DFT (PBEsol) run on TiO2, thin film exposing the (110) face, about 12 Å thick, with S for the outermost O (remark: doubtful) finished: DOS within ~0.2 eV of E_F = 0.176 states/eV per atom